Computed values

B2GP-PLYP-D3(BJ)//ωB97X-D3(BJ) run on the gas-phase dissociative ionization e⁻ + InH(NH3) → InH⁺ + NH3 + 2 e⁻ (remark: not checked against measurements) finished: minimum energy thermochemically required for the reaction at 0 K = 8.32 eV